DFT results

crystal & symmetry & case & expt. & theory & remark & result \\
\hline
WO3 & P4/mmm & neutral O vacancy (site 2 of 2), under -0.5% of biaxial strain in the (001) plane, 32-atom cell, W-rich & - & PBEsol & doubtful & formation energy 0.05 eV \\
AlBN2 & P3m1 & (11-20) surface, 8.6 Å film & - & HSE06@PBE & - & EA 2.10 eV \\
BiSb3 & R3m & (11-20) surface, film thickness 4.4 Å & - & PBE & - & average DOS within approximately ±0.2 eV of the Fermi level 0.243 states/eV per atom \\
ZrHfCN & P3m1 & - & - & PBEsol & - & min. optical phonon freq. at Γ (imag. as negative) 163.9 cm^-1 \\
RbCdCl3 & Pm-3m & - & - & LDA & doubtful & harmonic average of the effective mass of holes over crystal directions 0.511 m_0 \\
Pt2STe & P21/m & - & - & PET-OMAD-S (machine-learned potential) & - & bulk modulus B0 74 GPa \\
SnZrO4 & I4_1/amd & - & - & rigid-ion Morse (force field) & - & atomic volume 13.5 Å³ per atom \\
HfTiB2 & Pmn21 & - & - & PBEsol & - & bulk modulus B0 209 GPa \\
YSc4N5 & Immm & (010) surface, 4.6 Å film & - & PBE & - & E_vac − E_VBM 3.19 eV \\
delafossite RhCuO2 & R-3m & substitutional Pd impurity at the Rh site (PdRh), 14.3% Pd doping & - & PBEsol & - & a-axis lattice constant 3.082 Å; lattice parameter c 16.98 Å; mean dopant-site bond length (CN = 6) 2.097 Å; ΔV_atom/V_atom 0.896 % \\
zinc-blende SiGe & F-43m & (110) surface, 7.9 Å film, hydrogen-capped & - & PBE & - & surface formation energy with respect to the bulk and H2 molecules 0.218 J m⁻² \\
Zn2BeS3 & P3m1 & neutral Zn monovacancy (VZn) (site 1 of 2), 24-atom supercell, referenced to the pure elements & - & PBEsol & - & formation energy 3.79 eV \\
InGa3N4 & P-43m & - & - & GFN1-xTB (tight binding) & - & Hill-averaged shear modulus GH 45.06 GPa; VRH Young's modulus 116.5 GPa; mixing enthalpy with respect to F-43m InN and F-43m GaN -50.89 meV atom⁻¹; ν_VRH 0.292; HV (empirical estimate) 6.805 GPa; aggregate compressional wave velocity VP 5.184 km/s \\
Ni3P2Cl2 & C2/m & - & - & PBE & without LO-TO splitting & highest-frequency Γ mode without LO–TO splitting 373 cm^-1 \\
In2ScYN4 & R-3m & - & - & PBEsol & - & a-axis lattice constant 3.331 Å; lattice parameter c 31.55 Å; mass per unit volume 6.896 g cm⁻³; mean nearest-neighbour distance 2.318 Å; minimum interatomic distance 2.272 Å \\
aluminium (Al) & R-3m & - & Al (Fm-3m): density 2.699 g/cm³ (99.996% Al) & r²SCAN & - & a-axis lattice constant 7.091 Å; lattice parameter c 19.29 Å; mass per unit volume 1.920 g cm⁻³; mean nearest-neighbour distance 2.608 Å; minimum interatomic distance 2.541 Å \\